{"compound": "substitutional S on the site of a threefold N with three Ga neighbours, near an interface of SiO2 on polar GaN", "system": "N-face GaN(000-1)/SiO2, interface no. 2, 1.1 Å on the GaN side", "method": "HISS", "remark": "one site in one model; not checked against measurements", "passivation reaction energy (negative if exothermic) exchanging atoms with orthorhombic S8 and N2 molecules (Fermi level at mid-gap of GaN) [eV]": -0.97}